When the (110) surface of 3C-GaP (film thickness 11.5 Å) is calculated with r2SCAN meta-GGA (remark: doubtful: it includes the strain energy of another functional's geometry), the surface energy is 0.91 J/m2. When it is measured, the surface energy is 1.9 J/m² (zinc-blende, (110) face).
When the (111) surface of fcc Cu (film thickness 8.2 Å) is calculated with LDA (VWN) (remark: doubtful: it includes the strain energy of another functional's geometry), the surface energy is 1.81 J/m2. Experimentally, Cu (Fm-3m) has a mean surface energy of 1.78 J/m².
When the (11-20) surface of Ag1 Cu1 [#156] (film thickness 6.9 Å) is calculated with DFT (PBEsol), the surface energy is 1.25 J/m2.
When the (11-20) surface of Ni1 Se1 Te1 [#156] (film thickness 3.7 Å) is calculated with DFT (PBEsol), the surface energy is 0.55 J/m2.
We ran DFT (PBE) on the (001) surface of Sn [Cmce] (12.9 Å film) and found that its surface energy is 0.33 J/m2. In experiments on Sn (I41/amd), the mean surface energy is 0.68 J/m² (polycrystal).
When the (001) surface of rock-salt HfN (film thickness 9.1 Å) is calculated with revPBE (remark: doubtful: it includes the strain energy of another functional's geometry), the surface energy is 1.46 J/m2.
When the (11-20) surface of N4 Nb2 Ta1 Zr1 [#156] (film thickness 7.5 Å) is calculated with PET-MAD-S 1.6 (machine-learned potential), the surface energy is 2.63 J/m2.
When the (010) surface of P2 W1 [#36] (film thickness 22.2 Å) is calculated with MACE-MPA-0 (machine-learned potential), the surface energy is 1.20 J/m2.
We ran MACE-MPA-0 (machine-learned potential) on the (100) surface of I2 Sr1 [#62] (film thickness 12.6 Å) and found that its surface energy is 0.06 J/m2.
We ran PET-OMAD-S (machine-learned potential) on the (100) surface of ordered Ge0.5Si0.5O2 [#31] (film thickness 4.2 Å) and found that its surface energy is 2.31 J/m2.
When the (100) surface of Ga2 In1 N3 [#36] (film thickness 14.9 Å) is calculated with PET-OMAD-S (machine-learned potential), the surface energy is 1.71 J/m2.
We ran CHGNet 0.3.0 (machine-learned potential) on the (010) surface of Al1 B2 N3 [#9] (film thickness 8.0 Å) and found that its surface energy is 1.20 J/m2.
We ran SevenNet-0 (machine-learned potential) on the (110) surface of Cu2 Sb2 Sr1 [#129] (film thickness 9.0 Å) and found that its surface energy is 0.43 J/m2.
We ran DFT (PBE) on the (11-20) surface of Ba2 Cl1 P1 [#166] (film thickness 6.9 Å) (remark: doubtful: it includes the strain energy of another functional's geometry) and found that its surface energy is 0.62 J/m2.
We ran SevenNet-l3i5+D3(BJ) (machine-learned potential) on the (0001) surface of hexagonal La2O3 [P-3m1] (6.2 Å film) and found that its surface energy is 0.92 J/m2.
When the (100) surface of ordered In0.2Ga0.2Al0.6As [#44] (film thickness 6.1 Å) is calculated with PBEsol+D3(BJ) (remark: doubtful: it includes the strain energy of another functional's geometry), the surface energy is 1.05 J/m2.